Computed values

* Ru(0001) (clean surface), reaction HfCp(NMe2)3 → C11H22HfN3* + H* (by C-H scission; HfCp(NMe2)3 = (cyclopentadienyl)tris(dimethylamido)hafnium) at a full inhibitor layer of benzotriazole (bound by benzotriazole → C6H5N3*; 1.9 per nm²), less one molecule per cell,, surface cell area 1.57 nm², p = 10 Pa: transition-state theory on optB88-vdW//r2SCAN+rVV10 (remark: not checked against measurements; a spectator ligand has slipped on or left its metal; assumes that the H is carried off; with estimated vibrations) base-10 logarithm of the per-site net rate in s⁻¹ at 150 °C, assuming no competing reactions 3.7, base-10 logarithm of the per-site net rate in s⁻¹ at 250 °C, assuming no competing reactions 1.9, base-10 logarithm of the per-site net rate in s⁻¹ at 350 °C, assuming no competing reactions 0.5
* non-crystalline CoSi, static configuration from a melt quench: r2SCAN + Kubo-Greenwood on PBEsol geometries (remark: this method missed its lab check on glasses; the true value may be far higher, owing to localization; a learned potential made the glass) ρ_res 314 μΩ·cm
* amorphous SiO2 with a surface OH density of 4.1 nm⁻², band of the torsion of OH bonded to Si (one mode per cell) at the reacting site after the step O-H* + O-Hf(C5H5)(NMe2)2* → (O)2Hf(C5H5)(NMe2)* + HNMe2 (earlier: HfCp(NMe2)3 binds at O-H and loses NMe2 as HNMe2), cell area 1.5 nm²: rev-vdW-DF2 (remark: not checked against measurements; one small patch, and a learned potential made the glass; the product may have lower forms) out-of-plane IR intensity per cell 1.1 km/mol
* SiGe oxide etching by aqueous HF plus H3O⁺ (cluster Ge(OH)2F-OSiH3, Ge-O bond broken), microsolvated by 3 additional H2O, c(preassociated etchant) = 1 mol/L, associative path: ωB97M-V/SMD//B3LYP-D4 (remark: this method missed its lab check; in ωB97M-V/SMD it lies below a neighboring minimum, so is no barrier from that side) Gibbs free energy of the first transition state (Ge-F bond formation and H transfer) relative to the separated reactants at 25 °C 28.1 kJ/mol, Gibbs free energy of the second transition state (H transfer) relative to the separated reactants at 25 °C 13.5 kJ/mol, Gibbs energy of the hydrogen-transfer transition state TS5 referenced to infinitely separated reactants at 25 °C 12.8 kJ/mol
* near-interface As dangling bond backed by Al, Ga and In (one each) in an Al2O3 on As-terminated In0.5Ga0.5As(001) stack, 1.0 Å into the In0.5Ga0.5As from interface 2, the lower As-terminated (001) face of In0.5Ga0.5As against Al2O3, total charge 0, reaction: As-H → bare As + H in a nearby bond: RPBE (remark: one path at one site in one model; the bonds that change differ from those named; not checked against measurements) activation energy of the forward reaction 1.30 eV
* V_O near the HfO2/Si(001) interface, 0.3 Å into the amorphous HfO2 from interface 1, the upper (001) face of Si against HfO2: r2SCAN (remark: one site in one model; shallow levels aren't counted; the defect moves or rebonds away from this site; a nearby site is lower) charge state of lowest formation energy over the whole Si band gap 0.00 e
* Pca2₁ Hf0.5Zr0.5O2 with 6.25% Lu on cation sites, compensated by vacancies on 1.56% of O sites, (001)-oriented film, ε = +2% (biaxial), one Hf15Zr15Lu2O63 special quasirandom structure, monodomain, x1 along the long cell axis, x3 along P referenced to fluorite: LDA (remark: not checked against measurements) elastic stiffness coefficient c11 (Voigt notation) 317 GPa, elastic stiffness coefficient c22 (Voigt notation) 370 GPa, elastic stiffness coefficient c33 (Voigt notation) 347 GPa, elastic stiffness coefficient c23 (Voigt notation) 117 GPa, elastic stiffness coefficient c13 (Voigt notation) 102 GPa, elastic stiffness coefficient c12 (Voigt notation) 110 GPa
* the reaction Al(N(CH3)2)Cl* → AlCl* + N(CH3)2* on Al-terminated θ-CuAl2(001): harmonic transition-state theory on optB88-vdW//rev-vdW-DF2 (remark: the same calculation in rev-vdW-DF2 missed its lab check on barriers; the surface itself rearranges; a lower minimum than the products' lies just after the saddle) base-10 logarithm of the per-site reverse rate constant in s⁻¹ at 300 °C and unit coverages 11.2
* lone molybdenum adatom on a pseudomorphic Ag monolayer film on Pt(111): transition-state theory on PBEsol (remark: not checked against measurements; the added element's arrangement is assumed; only a scale, as the barrier is under 3 kT) per-path rate constant for hopping in the lowest-barrier direction at 25 °C 2.3e+11 s⁻¹, per-path rate constant for hopping in the lowest-barrier direction at 100 °C 3.3e+11 s⁻¹, per-path rate constant for hopping in the lowest-barrier direction at 250 °C 5e+11 s⁻¹, per-path rate constant for hopping in the lowest-barrier direction at 400 °C 6.2e+11 s⁻¹
* Nb (space group Im-3m), In_Nb: LAK + defect scattering theory specific residual resistivity (dilute limit) 5.63 μΩ cm per at.%
* GaAs (space group F-43m), C substituting for As at the (110) antiphase boundary, after a lateral shift from the ideal structure, charge state -1: HSE06 on r2SCAN geometries (VASP) (remark: not checked against measurements; the reference site may not be converged) E_seg at the site nearest the fault plane, negative for binding 0.097 eV, minimum segregation energy among sites near the fault, negative if attractive -0.077 eV
* As-site-doped InAs (F-43m) with 5.6×10²⁰ C atoms per cm³ (3.12% of that sublattice), non-SOC calculation, ordered array of charge-neutral dopants, undoped r2SCAN+rVV10 cell parameters: TASK on r2SCAN geometries (remark: not checked against measurements) calculated undoped band-gap energy Eg0 0.673 eV
* GaN (wurtzite), Ca content 25% and Ge content 25% of cation sites, unstressed, disorder represented by a single Ga24Ca12Ge12N48 quasirandom cell: HSE06 (remark: not checked against measurements) clamped static relative permittivity perpendicular to the c axis 11.43, static relative permittivity εr along c at constant strain 11.65
* gas-phase dissociative electron attachment e⁻ + SnEt2Cl2 → SnEtCl2⁻ + C2H5: B2GP-PLYP-D3(BJ)//ωB97X-D3(BJ) (remark: not checked against measurements) thermochemical threshold at 0 K -0.40 eV
* amorphous InGaZnO4, O atom (neighbours Ga at 2.05 Å (which has 6 O), Zn at 2.05 Å (5 O), Ga at 2.09 Å (4 O), In at 2.15 Å (5 O); 2.85 Å from the defect) at an O vacancy (charge 0; the missing O was bonded to 2 Ga and 1 Zn; nearest metals Ga at 1.6 Å, Zn at 1.6 Å, Ga at 1.7 Å, Zn at 3.1 Å and In at 3.3 Å): LAK on r2SCAN geometries (remark: such values missed their lab check; a learned potential made the glass) ¹⁷O quadrupolar coupling constant C_Q 2.60 MHz, ηQ 0.35
* hydroxylated m-HfO2(001) with 7.6 bridging OH/nm², band of the antisymmetric Hf-O stretch of O bonded to three Hf (mixed with the skeletal bend at Hf bonded to seven O; the 3rd highest in wavenumber of 3 such; one mode per cell) at the reacting site after the step O-H* + HfCl4 → O-HfCl3* + HCl, cell area 1.1 nm²: PBEsol (remark: not checked against measurements; the product may have lower forms; less sure, as it couples to atoms that were held) out-of-plane IR intensity per cell 0.3 km/mol
* InAl7N8 (space group Cm), interstitial Ni, an ordered alloy: DD-RSH-CAM (remark: a lower state may be missing; this method missed its lab check on levels) emission linewidth at 300 K for hole capture by the +1 charge state 0.79 eV
* gaseous SiI(NMe2)3, name: tris(dimethylamino)iodosilane: binary-encounter-Bethe (BEB) theory on Hartree-Fock orbitals with an ωB97M-V threshold (remark: not checked against measurements) total ionization cross section at an incident electron energy of 10 eV 1.34 Å², total ionization cross section at an incident electron energy of 12 eV 3.18 Å², total ionization cross section at an incident electron energy of 15 eV 6.21 Å², total ionization cross section at an incident electron energy of 20 eV 12.7 Å², total ionization cross section at an incident electron energy of 30 eV 22.4 Å², total ionization cross section at an incident electron energy of 50 eV 30.1 Å²
* TiB2 (space group P6/mmm), V_B–H complex: PBEsol on rescaled r2SCAN geometries (remark: not checked against measurements) base-10 logarithm of the number of vacancies per host atom needed to bind half of the hydrogen atoms at 100 °C -24.0, base-10 logarithm of the number of vacancies per host atom needed to bind half of the hydrogen atoms at 400 °C -13.7, base-10 logarithm of the number of vacancies per host atom needed to bind half of the hydrogen atoms at 800 °C -8.9
* theta-Al2O3 (space group C2/m), N_O, charge 0, spin 1/2, on the O site with 3 Al at a mean 1.79 Å, about Cs symmetry, nucleus: O with 3 Al at 1.75 to 1.87 Å, 2.85 Å from the atom with the most spin, mean of 2 alike: PBEsol on HSE06 geometries ¹⁷O Fermi contact term -1.15 MHz, b(¹⁷O) in A∥ = a + 2b -2.74 MHz, quadrupolar coupling constant χ of oxygen-17 2.69 MHz, net unpaired spin inside the atomic Voronoi polyhedron 0.015 electrons
* process e⁻ + Bi(NH2)3 → Bi(NH2)2⁻ + NH2 (DEA, gas phase): CCSD(T)//ωB97X-D3(BJ) (remark: not checked against measurements) thermochemical threshold at 0 K 1.34 eV
* the aqueous cleavage of the Si-N bond of Si(NH2)2-NH in the ring Si(NH2)2NH(SiH2NH)2 (a cluster model of silicon nitride) by HF, 3 further explicit waters, etchant at 1 mol/L, associative path: LC-ωPBE-D3(BJ)/SMD//B3LYP-D4 (remark: this method missed its lab check) ΔG_IM4 relative to the sum of the isolated reactants (adduct, T = 25 °C) -7.9 kJ/mol, Gibbs free energy change from the separated reactants to the product complex at 25 °C -80.3 kJ/mol
* amorphous In-Ga oxide (In:Ga = 1:2), O atom (bonded to 1 In and 2 Ga at 1.80 to 2.31 Å), defect-free, quenched sample 2: r2SCAN with semicore states (remark: such values missed their lab check; a learned potential made the glass; the sign means little, as η is near 1) ¹⁷O quadrupolar coupling constant C_Q 5.70 MHz
* W(110) (clean surface), reaction Hf(NMe2)4 → C8H23HfN4* + H* (by C-H scission; Hf(NMe2)4 = tetrakis(dimethylamido)hafnium) at a full inhibitor layer of butylphosphonic acid (bound by BuPO3H2 → PC4H10O3* + ½ H2; 5.4 per nm²), surface cell area 1.48 nm², p = 10 Pa: transition-state theory on r2SCAN+rVV10 (remark: not checked against measurements; a structure isn't fully relaxed; from a constrained structure, not a true saddle; with estimated vibrations) log10 A (s⁻¹), reaction from the adsorbed state, 250 °C 8.5, log10 of the first-order rate constant for reaction of the adsorbed species, in s⁻¹, at 250 °C -68.7